Calculated properties

Within r2SCAN+DMFT at 600 K with a fixed double counting, paramagnetic, Co4Rh5Pt intermetallic (Amm2) is found to have a paramagnet's gap by DMFT of 0.0 eV, a largest instantaneous local moment along one axis by DMFT of 1.67 μB and a paramagnet's largest lasting local moment along one axis by DMFT of 0.90 μB.
When FeS (phase not stated) is measured, the band gap is 0.1 eV. iron(II) sulfide (FeS) (P2/c) (double counting: fixed, bands: r2scan, kelvin: 600) was studied in r2SCAN+DMFT at 600 K with a fixed double counting, paramagnetic, where its paramagnet's gap by DMFT equals 0.0 eV, its paramagnet's largest lasting local moment along one axis by DMFT equals 2.10 μB and its largest instantaneous local moment along one axis by DMFT equals 2.59 μB.
LiNi8Si2 (Immm) (double counting: fixed, bands: pbesol, kelvin: 600) was studied in PBEsol+DMFT at 600 K with a fixed double counting, paramagnetic, where its paramagnet's gap by DMFT equals 0.0 eV, its mass enhancement by DMFT equals 1.45, its electronic heat capacity coefficient γ by DMFT, per formula unit equals 24.2 mJ/(mol K²), its paramagnet's largest lasting local moment along one axis by DMFT equals 0.14 μB and its largest instantaneous local moment along one axis by DMFT equals 1.00 μB.
Within r2SCAN+DMFT at 600 K with a fixed double counting, paramagnetic, LiMgSc5V2N8 (P2/m) is found to have a paramagnet's gap by DMFT of 0.0 eV, a largest instantaneous local moment along one axis by DMFT of 1.90 μB and a paramagnet's largest lasting local moment along one axis by DMFT of 0.78 μB.
Cr5CoGa3 intermetallic (I4mm) (double counting: fixed, bands: pbesol, kelvin: 600) was studied in PBEsol+DMFT at 600 K with a fixed double counting, paramagnetic, where its paramagnet's gap by DMFT equals 0.0 eV, its mass enhancement by DMFT equals 1.74, its electronic heat capacity coefficient γ by DMFT, per formula unit equals 40.5 mJ/(mol K²), its paramagnet's largest lasting local moment along one axis by DMFT equals 0.97 μB and its largest instantaneous local moment along one axis by DMFT equals 2.25 μB.
Zr2Mn3Si (zirconium manganese silicide) (P6_3/mmc) (double counting: fixed, bands: r2scan, kelvin: 600) was studied in r2SCAN+DMFT at 600 K with a fixed double counting, paramagnetic, where its paramagnet's gap by DMFT equals 0.0 eV, its paramagnet's largest lasting local moment along one axis by DMFT equals 1.27 μB and its largest instantaneous local moment along one axis by DMFT equals 2.40 μB.
Within r2SCAN+DMFT at 600 K with U = 4.5 eV and a fixed double counting, paramagnetic, Nb2V10Au3Hg intermetallic (Pmmm) (u: 4.5, double counting: fixed, bands: r2scan, kelvin: 600) is found to have a paramagnet's gap by DMFT of 0.0 eV, a paramagnet's largest lasting local moment along one axis by DMFT of 0.59 μB and a largest instantaneous local moment along one axis by DMFT of 1.99 μB.
MnAlSi (manganese aluminum silicide) (P4/nmm) (double counting: fixed, bands: pbesol, kelvin: 600) was studied in PBEsol+DMFT at 600 K with a fixed double counting, paramagnetic, where its paramagnet's gap by DMFT equals 0.3 eV, its lasting local moment by DMFT equals 0.02 μB and its largest instantaneous local moment along one axis by DMFT equals 1.74 μB.
Sr3Tc4O12 (R-3m) (double counting: following, bands: r2scan, kelvin: 600) was studied in r2SCAN+DMFT at 600 K, paramagnetic, where its paramagnet's gap by DMFT equals 0.0 eV, its lasting local moment by DMFT equals 1.68 μB and its instantaneous local moment by DMFT equals 2.27 μB.
Ti2MnN (P63/mmc) (double counting: following, bands: r2scan, kelvin: 600) was studied in r2SCAN+DMFT at 600 K, paramagnetic, where its paramagnet's gap by DMFT equals 0.0 eV, its lasting local moment by DMFT equals 3.83 μB and its instantaneous local moment by DMFT equals 4.01 μB.
Within r2SCAN+DMFT at 600 K with a fixed double counting, paramagnetic, MoMn2C (Pnma) (double counting: fixed, bands: r2scan, kelvin: 600) is found to have a paramagnet's gap by DMFT of 0.0 eV, a paramagnet's largest lasting local moment along one axis by DMFT of 0.57 μB and a largest instantaneous local moment along one axis by DMFT of 2.09 μB.
Within PBEsol+DMFT at 600 K with a fixed double counting, paramagnetic, ZrTiVMn3 intermetallic (P6_3mc) (double counting: fixed, bands: pbesol, kelvin: 600) is found to have a paramagnet's gap by DMFT of 0.0 eV, a mass enhancement by DMFT of 1.80, an electronic heat capacity coefficient γ by DMFT, per formula unit of 39.1 mJ/(mol K²), a paramagnet's largest lasting local moment along one axis by DMFT of 0.90 μB and a largest instantaneous local moment along one axis by DMFT of 2.30 μB.
Within r2SCAN+DMFT at 600 K with a fixed double counting, paramagnetic, TiW8Mn intermetallic (R-3m) (double counting: fixed, bands: r2scan, kelvin: 600) is found to have a paramagnet's gap by DMFT of 0.0 eV, a mass enhancement by DMFT of 1.15 and a paramagnet's largest lasting local moment along one axis by DMFT of 0.43 μB.
Within r2SCAN+DMFT at 600 K with a fixed double counting, paramagnetic, ScTaFe4Al2 intermetallic (P4/mmm) (double counting: fixed, bands: r2scan, kelvin: 600) is found to have a paramagnet's gap by DMFT of 0.0 eV, a mass enhancement by DMFT of 1.50, an electronic heat capacity coefficient γ by DMFT, per formula unit of 46.5 mJ/(mol K²), a paramagnet's largest lasting local moment along one axis by DMFT of 0.46 μB and a largest instantaneous local moment along one axis by DMFT of 1.71 μB.
Fe11CuAl22 (P4/mmm) (double counting: fixed, bands: r2scan, kelvin: 600) was studied in r2SCAN+DMFT at 600 K with a fixed double counting, paramagnetic, where its paramagnet's gap by DMFT equals 0.0 eV and its mass enhancement by DMFT equals 1.16.
Within PBEsol+DMFT at 600 K, paramagnetic, cubic perovskite strontium chromite (Pm-3m) (double counting: following, bands: pbesol, kelvin: 600) is found to have a paramagnet's gap by DMFT of 0.0 eV, a mass enhancement by DMFT of 3.14, an electronic heat capacity coefficient γ by DMFT, per formula unit of 25.2 mJ/(mol K²), a lasting local moment by DMFT of 1.66 μB and an instantaneous local moment by DMFT of 2.26 μB.
Hf2Mn4Zn3C3 (hafnium manganese zinc carbide) (C2/c) (double counting: fixed, bands: r2scan, kelvin: 600) was studied in r2SCAN+DMFT at 600 K with a fixed double counting, paramagnetic, where its paramagnet's gap by DMFT equals 0.0 eV, its paramagnet's largest lasting local moment along one axis by DMFT equals 0.71 μB and its largest instantaneous local moment along one axis by DMFT equals 2.07 μB.
Within PBEsol+DMFT at 600 K with a fixed double counting, paramagnetic, MgCoCu intermetallic (P-4m2) (double counting: fixed, bands: pbesol, kelvin: 600) is found to have a paramagnet's gap by DMFT of 0.0 eV, a mass enhancement by DMFT of 1.93, an electronic heat capacity coefficient γ by DMFT, per formula unit of 24.7 mJ/(mol K²), a paramagnet's largest lasting local moment along one axis by DMFT of 0.64 μB and a largest instantaneous local moment along one axis by DMFT of 1.50 μB.
Within r2SCAN+DMFT at 600 K with a fixed double counting, paramagnetic, HfFe7Co8 intermetallic (Pm-3m) (double counting: fixed, bands: r2scan, kelvin: 600) is found to have a paramagnet's gap by DMFT of 0.0 eV, a paramagnet's largest lasting local moment along one axis by DMFT of 2.64 μB and a largest instantaneous local moment along one axis by DMFT of 2.84 μB.
ScFe4Ga8 (I4/mmm) (double counting: fixed, kelvin: 600) was studied in PBEsol+DMFT at 600 K with a fixed double counting, paramagnetic, where its paramagnet's gap by DMFT equals 0.0 eV, its mass enhancement by DMFT equals 2.80, its electronic heat capacity coefficient γ by DMFT, per formula unit equals 157.2 mJ/(mol K²), its lasting local moment by DMFT equals 1.10 μB and its instantaneous local moment by DMFT equals 2 μB.
Within r2SCAN+DMFT at 600 K with U = 7.3 eV, J = 0.88 eV and a fixed double counting, paramagnetic, MnCoP2 (Pmn21) (u: 7.3, j: 0.88, double counting: fixed, bands: r2scan, kelvin: 600) is found to have a paramagnet's gap by DMFT of 0.0 eV, a paramagnet's largest lasting local moment along one axis by DMFT of 0.62 μB and a largest instantaneous local moment along one axis by DMFT of 2.00 μB.
Ti3CrC4 (Pm-3m) (double counting: fixed, bands: r2scan, kelvin: 600) was studied in r2SCAN+DMFT at 600 K with a fixed double counting, paramagnetic, where its paramagnet's gap by DMFT equals 0.0 eV, its paramagnet's largest lasting local moment along one axis by DMFT equals 0.96 μB and its largest instantaneous local moment along one axis by DMFT equals 2.09 μB.
Cr2Ge (P-3m1) (u: 5.4, j: 0.5, double counting: fixed, kelvin: 600) was studied in PBEsol+DMFT at 600 K with U = 5.4 eV, J = 0.5 eV and a fixed double counting, paramagnetic, where its paramagnet's gap by DMFT equals 0.0 eV, its mass enhancement by DMFT equals 1.90, its electronic heat capacity coefficient γ by DMFT, per formula unit equals 22.3 mJ/(mol K²), its paramagnet's largest lasting local moment along one axis by DMFT equals 1.00 μB and its largest instantaneous local moment along one axis by DMFT equals 2.28 μB.
Within PBEsol+DMFT at 600 K with a fixed double counting, paramagnetic, Ti3Cr3GaGe2 (titanium chromium gallium germanide) (P-6) is found to have a paramagnet's gap by DMFT of 0.0 eV, a mass enhancement by DMFT of 2.64, an electronic heat capacity coefficient γ by DMFT, per formula unit of 114.2 mJ/(mol K²), an instantaneous local moment by DMFT of 2.59 μB and a lasting local moment by DMFT of 1.62 μB.